r2SCAN+rVV10 with HSE06 band edges predicts that Fm-3m Ir(111) on R-3m B6P(10-11), fit 2 (remark: this method failed a lab check: a barrier's change between two metals on one substrate) has an electron injection barrier of 1.74 eV and a hole injection barrier of 1.46 eV.

r2SCAN+rVV10 predicts that an orthorhombic Hf3AlN(001)/monoclinic B4C(010) stack has a minimum atom–atom distance between film and substrate of 1.44 Å and an interface dipole of -0.525 eV.